Calculated properties

We ran PET-OMAD-S (machine-learned potential) on tetragonal Sr2NbTiO6 (P4/mmm, tetragonal) ((001) in-plane biaxial strain of +4.5%) and found that its energy relative to the unstrained cell is 54.27 meV/atom and its mean in-plane stress, positive in tension is 14.23 GPa.
We ran GGA-PBE on La3AgSiS7 (P63) (-1% biaxial strain in the (0001) plane) and found that its energy relative to the unstrained cell is 1.556 meV/atom and its mean in-plane stress, positive in tension is -1.012 GPa.
We ran GGA-PBEsol on rhombohedral BaSrO2 (R-3m, rhombohedral) ((11-20) in-plane biaxial strain of -2.4%) and found that its energy relative to the unstrained cell is 11.49 meV/atom and its mean in-plane stress, positive in tension is -4.070 GPa.
When rhombohedral Pb4SnSe4Te (R3m, rhombohedral) ((0001) in-plane biaxial strain of -1.5%) is calculated with DFT-LDA, the energy relative to the unstrained cell is 3.100 meV/atom and the mean in-plane stress, positive in tension is -1.181 GPa.
When cubic perovskite strontium stannate (uniaxial ε_[001] = +2%, ε⊥ = 0) is calculated with PET-MAD-S 1.6+D3(BJ) (machine-learned potential), the energy relative to the unstrained cell is 5.119 meV/atom and the uniaxial stress, positive in tension is 5.962 GPa.
When monoclinic Sn2Ge3SSe4 (Cm, monoclinic) ((001) in-plane biaxial strain of +1%) is calculated with GGA-PBEsol, the energy relative to the unstrained cell is 1.462 meV/atom and the mean in-plane stress, positive in tension is 1.020 GPa.
We ran GFN1-xTB (tight binding) on a sheet of WMoS4 (+1.5% biaxial strain in its plane) and found that its energy relative to the unstrained cell is 5.108 meV/atom and its mean in-plane stress, positive in tension is 1.744 N/m.
When tetragonal BaSr2Ru3O9 (P4/mmm, tetragonal) ((100) in-plane biaxial strain of -0.8%) is calculated with MACE-MPA-0 (machine-learned potential), the energy relative to the unstrained cell is 1.114 meV/atom and the mean in-plane stress, positive in tension is -1.750 GPa.
When tetragonal CuInSn2P4 (I-4, tetragonal) ([100]–[001] shear strain: +2.4%) is calculated with PET-OMAD-S (machine-learned potential), the energy relative to the unstrained cell is 1.801 meV/atom and the shear stress is 1.034 GPa.
We ran GGA-PBEsol on a 2D form of In3GaS4 (+1% in-plane biaxial strain) and found that its energy relative to the unstrained cell is 1.163 meV/atom and its mean in-plane stress, positive in tension is 0.838 N/m.
When trigonal Cd4S3Se (P3m1, trigonal) (-1.5% (0001) biaxial strain, out-of-plane dimension fixed) is calculated with PET-OMat-S (machine-learned potential), the energy relative to the unstrained cell is 4.525 meV/atom and the mean in-plane stress, positive in tension is -1.842 GPa.
We ran GFN1-xTB (tight binding) on anatase titanium dioxide ((110) in-plane biaxial strain of -2%) and found that its energy relative to the unstrained cell is 5.755 meV/atom and its mean in-plane stress, positive in tension is -4.635 GPa.
When monoclinic HfTiGe2Si2 (C2, monoclinic) (under uniaxial strain of +1.6% in the [001] direction) is calculated with SevenNet-0 (machine-learned potential), the energy relative to the unstrained cell is 2.127 meV/atom and the uniaxial stress, positive in tension is 2.647 GPa.
When skutterudite rhodium triantimonide (+2.4% (001) biaxial strain, out-of-plane dimension fixed) is calculated with MACE-MPA-0 (machine-learned potential), the energy relative to the unstrained cell is 19.87 meV/atom and the mean in-plane stress, positive in tension is 4.784 GPa.
When ZnCdW2O8 (P2) (+1.6% uniaxial strain along [100], other dimensions held) is calculated with GGA-PBE, the energy relative to the unstrained cell is 1.387 meV/atom and the uniaxial stress, positive in tension is 2.646 GPa.
When monoclinic TiSn3S4Se4 (Cm, monoclinic) (under uniaxial strain of +1.5% in the [100] direction) is calculated with r2SCAN meta-GGA, the energy relative to the unstrained cell is 1.122 meV/atom and the uniaxial stress, positive in tension is 1.015 GPa.
We ran MACE-MPA-0 (machine-learned potential) on orthorhombic Ta2AsP (Imm2, orthorhombic) (under uniaxial strain of +0.5% in the [010] direction) and found that its energy relative to the unstrained cell is 0.353 meV/atom and its uniaxial stress, positive in tension is 1.359 GPa.
When trigonal Ti5NbN6 (P-3m1, trigonal) (uniaxial ε_[1-100] = +2.25%, ε⊥ = 0) is calculated with GFN1-xTB (tight binding), the energy relative to the unstrained cell is 6.025 meV/atom and the uniaxial stress, positive in tension is 8.368 GPa.
We ran GGA-PBEsol on vacancy-ordered double perovskite cesium tin(IV) iodide (under uniaxial strain of -1% in the [001] direction) and found that its energy relative to the unstrained cell is 0.070 meV/atom and its uniaxial stress, positive in tension is -0.072 GPa.
When monoclinic Ni2GeSi (P21, monoclinic) ((001) in-plane biaxial strain of +1%) is calculated with PET-MAD-S 1.6 (machine-learned potential) (remark: doubtful: it relaxed to a cell whose proportions differ from the given one's by over 8%), the energy relative to the unstrained cell is 0.444 meV/atom and the mean in-plane stress, positive in tension is 0.461 GPa.
We ran PET-OMAD-S (machine-learned potential) on orthorhombic silica (Cmcm, orthorhombic) ((100) in-plane biaxial strain of -0.5%) and found that its energy relative to the unstrained cell is 0.093 meV/atom and its mean in-plane stress, positive in tension is -0.173 GPa.
We ran vdW-DF-cx on rhombohedral Cd2I3Cl (R-3m, rhombohedral) ((0001) in-plane biaxial strain of +1.6%) and found that its energy relative to the unstrained cell is 2.900 meV/atom and its mean in-plane stress, positive in tension is 0.849 GPa.
When monoclinic MgZn4O5 (Cm, monoclinic) ((100) in-plane biaxial strain of +0.5%) is calculated with r2SCAN meta-GGA, the energy relative to the unstrained cell is 0.347 meV/atom and the mean in-plane stress, positive in tension is 0.980 GPa.
We ran GGA-PBE on monoclinic SiGeO4 (P21, monoclinic) ((001) in-plane biaxial strain of -3%) and found that its energy relative to the unstrained cell is 4.188 meV/atom and its mean in-plane stress, positive in tension is -1.340 GPa.